First-principles data

monoclinic Al2Mg2LiPTe4 (space group C2) / DFT-r2SCAN / heat of formation -0.9 eV per atom